Compound; Space group; Functional; Electron density-of-states effective mass [m_0]; Effective conduction band density of states (300 K) [per cm³]; gap to the next-higher conduction band [eV]; Valence-band hole effective mass [m_0]; Hole density-of-states effective mass [m_0]; Effective density of states in the valence band at 300 K [per cm³]
C10H16Cl5Cu3N4Se2; C2/c; r2SCAN+rVV10; 5.1; 2.9e+20; 0.13; 2.7; 6.4; 4e+20
C11H11BF2O3S; #2; r2SCAN+rVV10; 4.3; 2.2e+20; 0.16; 8.6; 7.7; 5.4e+20